First-principles data

RPBE//r2SCAN+rVV10 run on restructured a-Si3N4 bearing F and NH, with 1.7 N nm⁻² each replaced by 3 F, simulation cell with a 1.16 nm² cross-section parallel to the surface (remark: a rebuilt layer, which a real surface needn't reach; one patch of a glass that a learned potential made) finished: vacuum level shift relative to the unmodified surface, referenced to the electrostatic potential deep in the slab = 0.55 eV
rev-vdW-DF2//r2SCAN+rVV10 run on rearranged form of fluorinated α-Al2O3(1-102), with terminal F and bridging F, after replacing 4.9 O per nm² by 2 F each, simulation cell with a 1.22 nm² cross-section parallel to the surface (remark: a rebuilt layer, which a real surface needn't reach) finished: vacuum level shift relative to the unmodified surface, referenced to the electrostatic potential deep in the slab = 0.92 eV
r2SCAN+rVV10 run on initially bare GaAs(110), after adsorbing 1.5 H per nm², 1.35 nm² cell (remark: this method missed its lab check on level shifts) finished: vacuum level shift relative to the unmodified surface, referenced to the electrostatic potential deep in the slab = -0.04 eV
r2SCAN+rVV10 run on GaN(10-10), with one OH on each top Ga and one H on each top N, after adsorbing 4.1 HF per nm², 0.99 nm² cell (remark: a rebuilt layer, which a real surface needn't reach) finished: vacuum level shift relative to the unmodified surface, referenced to the electrostatic potential deep in the slab = -0.36 eV